compound; case; theory; remark; activation barrier with respect to the separately adsorbed reactants [eV]; reverse reaction barrier with respect to separately adsorbed products [eV]; change in apparent activation energy relative to the clean surface, both measured from the gas phase [eV]
reaction H2* + F* → HF* + H* on Ru(0001) precovered with 5.9 I per nm²; 1.02 nm² of surface per periodic cell; RPBE//rev-vdW-DF2; the barrier may be too high, as the path starts above the reactants' lowest state; 0.91; 0.79; 0.63